AlRhNiZn (Imm2)
functional: HSE06 hybrid DFT
volume: 12.6 Å³/atom

KMg2Cd2Bi3 (R-3m)
functional: DFT-LDA
remark: doubtful: the cell isn't fully relaxed
volume: 30.5 Å³/atom

KNaSr2Br6 (R3)
functional: HSE06 hybrid DFT
volume: 37.1 Å³/atom

V4Al3 (I4/mmm)
functional: rSCAN
volume: 14.2 Å³/atom

MgGa2SiN4 (I-42m)
functional: r2SCAN meta-GGA
volume: 11.0 Å³/atom

RbHgScF6 (P312)
functional: vdW-DF-C09
volume: 18.6 Å³/atom

InSe (indium monoselenide) (Pnnm)
functional: HSE06 hybrid DFT
volume: 28.1 Å³/atom

MgSn5 (P-62m)
functional: PBEsol+SOC
volume: 25.4 Å³/atom

Pt3Au (Cmmm)
functional: r²SCAN+SOC
volume: 15.8 Å³/atom

Mg4RhZn (P4/mmm)
functional: DFT (PBEsol)
volume: 17.7 Å³/atom

Sr2MgCu (P4mm)
functional: r²SCAN+SOC
volume: 31.7 Å³/atom

Al2Ga2N3As (P3m1)
functional: r2SCAN meta-GGA
volume: 13.4 Å³/atom

Nb2Se5 (C2/m)
functional: r2SCAN meta-GGA
remark: doubtful: it relaxed to a cell whose proportions differ from the given one's by over 8%
volume: 33.3 Å³/atom

LaYV2O8 (I-4), -3% biaxial strain in the (100) plane
functional: SevenNet-0 (machine-learned potential)
volume: 12.6 Å³/atom

InGaAl4N5As (Cm)
functional: DFT (PBEsol)
volume: 13.0 Å³/atom

TiPtGa (P6_3/mmc)
functional: MACE-MPA-0 (machine-learned potential)
volume: 15.3 Å³/atom

Rb2MnF4 (I4/mmm)
functional: DFT (PBEsol)
volume: 17.4 Å³/atom

chalcopyrite MgSiN2 (I-42d), +4.5% uniaxial strain along [110]
functional: DFT (PBEsol)
volume: 10.7 Å³/atom

SnSi3Ge4 (P3m1), at 1 GPa
functional: DFT (PBEsol)
volume: 22.6 Å³/atom

Ta2CoAl3 (R-3m), +1% uniaxial strain along [11-20]
functional: r2SCAN meta-GGA
volume: 14.6 Å³/atom

CsTlHfF6 (P312)
functional: PET-MAD-S 1.6 (machine-learned potential)
volume: 23.4 Å³/atom

CrRh4 (I4/m)
functional: rMS-RPBEl
volume: 13.6 Å³/atom

HgGaAlTe4 (I-4)
functional: PET-OMAD-S+D3(BJ) (machine-learned potential)
volume: 29.7 Å³/atom

Cs2BaSrCl6 (P4/m)
functional: DFT (PBEsol)
volume: 36.4 Å³/atom

SrAu4P2 (R-3m)
functional: r2SCAN meta-GGA
volume: 20.0 Å³/atom

Ca3ZnO4 (Cmmm)
functional: r²SCAN+D3(BJ)-ATM
volume: 12.6 Å³/atom

Ga3Al4P6Sb (R3m)
functional: DFT (PBEsol)
volume: 21.4 Å³/atom

BaNi2Cd (R-3m)
functional: PET-OMat-S (machine-learned potential)
volume: 23.6 Å³/atom

GaSF (R3m), at 6 GPa
functional: HSE06+D3
volume: 17.0 Å³/atom

CdZrZn2 (P4/mmm)
functional: HSE06 hybrid DFT
volume: 18.3 Å³/atom

Ni5Pb (R32)
functional: DFT (PBEsol)
volume: 12.2 Å³/atom

HfTi3S3Se5 (P3m1)
functional: r²SCAN+D3(BJ)
volume: 21.7 Å³/atom